DFT results

RhIr₈, slab model of the (100) surface, approx. thickness: 8 Å, orientation: {110} (parent cubic basis), substitution: Ni for outermost Ir
functional: PBEsol
E_vac − EF: 4.71 eV

CoFeSi, slab model of the (010) surface, film thickness ~7 Å
functional: HSE06
density of states N(E) averaged over approximately EF ± 0.2 eV: 0.209 states/eV per atom
spin polarization near EF: -1.13 %
maximum local spin moment: 3.130 μB

(101)-oriented Sn₄Fe surface (P4/mcc), 6.4 Å thick film
functional: PBEsol
calculated band gap: 0.00 eV

Co₃MnHf₂ (R3̄m), neutral Mn vacancy (VMn), periodic cell with 24 atoms
functional: HSE06
density of states N(E) averaged over approximately EF ± 0.4 eV: 0.434 states/eV per atom
spin polarization near EF: -1.32 %
total spin magnetic moment of the cell: 19.98 μB
maximum local spin moment: 3.285 μB